Simulation summary

rev-vdW-DF2 predicts that Al(N(CH₃)₂)2 adsorbed on Al/Rh-terminated RhAl(110) has a smallest bond length between Al of the adsorbate and Rh of the surface of 2.47 Å, a shortest aluminum-aluminum bond from adsorbate to surface of 2.66 Å, a smallest bond length between N of the adsorbate and Al of the surface of 2.20 Å, a d(Al–N) in the adsorbate of 1.91 Å and a longest C–N bond in the adsorbed species of 1.48 Å.